DFT results

At the r2SCAN+rVV10 level, a Cl_I center (site 3 of 6) in ReI3 (rhenium triiodide) (space group P21/m) (1 in 18) shows a ΔE_sub of -0.75 eV.

According to vdW-DF-cx, PdNi2Si4 (palladium nickel silicide) (space group R-3m) has a density of electronic states g(E) within roughly 0.2 eV on either side of the Fermi level of 0.267 states/eV per atom.

According to r²SCAN, the (100) face of Yb-Co compound Yb3Co (space group Pnma) (10.7 Å film) has a calculated band gap Eg of 0.00 eV.

According to GGA-PBEsol, a W_Ta center in TaMo2CrN2 (tantalum molybdenum chromium nitride) (space group P4mm) (1 in 4) has a density of electronic states g(E) within roughly 0.4 eV on either side of the Fermi level of 0.520 states/eV per atom, a spin polarization near EF of 24.04 %, a net spin magnetic moment per cell of 6.529 μB and a maximum atom-resolved spin moment of 1.742 μB.

At the GGA-PBEsol level, the (100) face of RaAgPoF (space group P4/nmm) (4.7 Å film) shows an E_surf of 0.37 J m-2.

At the optB88-vdW level, RbAuO (rubidium gold oxide) (space group I4/mmm) shows a calculated band gap Eg of 1.54 eV.

According to HSE06+D3, a freestanding sheet of ordered PtS1.5Se0.5 (space group Cm) (2 layers) has a calculated band gap Eg of 1.55 eV.

At the LDA level, a neutral Cd_i center in K4CdCl6 (potassium hexachlorocadmate) (space group R-3c) (44-atom cell, from the pure elements) (remark: doubtful: it includes the strain energy of another functional's geometry) shows a ΔEf of 1.87 eV.